Calculated properties

r2SCAN predicts that the Mn_Mo-N_i pair in cubic Mo [Im-3m] (1.85 Å pair in a 108-site cell, 4 host atoms common to both first shells, N–Mo coordination number 5) (remark: not checked against measurements; the functionals find different magnetic states; this functional magnetizes the host in some of these cells, perhaps spuriously; the interaction reaches far, so further shells and periodic images may matter) has a binding energy (positive for attraction) of 0.776 eV.